Simulation summary

crystal, space group, system, method, result
rhombohedral ScZrP2, "R-3m, No. 166", "Ti on the Zr site, substituted fraction x = 1/7", r²SCAN, lattice parameter a 3.724 Å; cell length c 18.36 Å; mean dopant–neighbour distance over the 6 closest atoms 2.574 Å; relative change in volume per atom -1.129 %
cubic ScAgCuIn, "F-43m, No. 216", "Co on the Cu site, substituted fraction x = 1/8", GGA-PBEsol, lattice parameter a 6.505 Å; mean dopant–neighbour distance over the 8 closest atoms 2.780 Å; relative change in volume per atom -0.393 %
tetragonal Nb4O5, "P42/nmc, No. 137", "Zr on the Nb site, substituted fraction x = 1/16", r²SCAN, lattice parameter a 6.672 Å; cell length c 4.856 Å; mean dopant–neighbour distance over the 5 closest atoms 2.120 Å; relative change in volume per atom 1.258 %
hexagonal PtAg3, "P-6m2, No. 187", "Mg on the Ag site (next to 12 Ag), doped with 16.7% magnesium", r²SCAN, lattice parameter a 2.859 Å; cell length c 9.418 Å; mean dopant–neighbour distance over the 12 closest atoms 2.854 Å; relative change in volume per atom 0.564 %
tetragonal ScV3Ru4, "P4/mmm, No. 123", "Mn on the vanadium site (site 2 of 3), substituted fraction x = 1/12", r²SCAN, lattice parameter a 4.284 Å; cell length c 6.129 Å; mean dopant–neighbour distance over the 8 closest atoms 2.739 Å; relative change in volume per atom 0.807 %
Cd3HgZn2Te6, P1, "Cl substituting for Te (site 6 of 6), 1 in 18", r²SCAN, lattice parameter a 4.502 Å; cell parameter along the b axis 9.093 Å; cell length c 10.20 Å; mean dopant–neighbour distance over the 4 closest atoms 2.949 Å; relative change in volume per atom 0.455 %
orthorhombic InGa3Al2N6, "Pmm2, No. 25", -, r²SCAN, lattice parameter a 3.199 Å; cell parameter along the b axis 9.678 Å; cell length c 4.519 Å
trigonal TaRhP, "P31m, No. 157", -, r²SCAN, lattice parameter a 6.237 Å; cell length c 3.793 Å